Simulation summary

Formula, Case, Theory, Remark, ¹⁷O quadrupole coupling constant (C_Q) [MHz], Asymmetry parameter η of the electric field gradient tensor
amorphous In2O3, "O atom (bonded to 4 In; 2.92 Å from the defect) at an O vacancy (charge +2; the missing O was bonded to 4 In; nearest metals In at 2.5 Å, In at 2.5 Å, In at 2.5 Å, In at 2.7 Å and In at 3.5 Å)", r2SCAN meta-GGA, such values missed their lab check; a learned potential made the glass, 2.38, 0.25